First-principles data

Compound & System & Functional & Remark & Result \\
\hline
Be segregated at the Σ9 (114)[1-10] symmetric tilt grain boundary in bcc Mo & area per solute atom of 0.84 nm² & r2SCAN & not checked against measurements & free-surface segregation energy from a substitutional site in bulk Mo (negative if bound) (solute left where the cleavage finds it) -1.47 eV \\
Zr at the coincidence interface of Mo(110) with Si-terminated 3C-SiC(111) & one solute atom per 0.84 nm², matched at 6:5 surface cells, rotated by 19.5°, SiC strained by 2.3% and 0.2% & r2SCAN & not checked against measurements; an idealized interface, with no sites tried inside the SiC & free-surface segregation energy from a substitutional site in bulk Mo (negative if bound) (solute on the Mo fracture surface) -1.07 eV \\